Calculations on Al₃RuMn₂ (space group P4/mmm) with optB88-vdW yield a density of states within about 0.4 eV of the Fermi level of 0.816 states/eV per atom, a spin polarisation near the Fermi level of -56.68 % and a largest spin moment on one atom of 2.192 μB.

Calculations on ordered ZrS₀.₅Se₁.₅ (space group P-3m1) with BEEF-vdW yield an energy of formation of -1.4 eV per atom.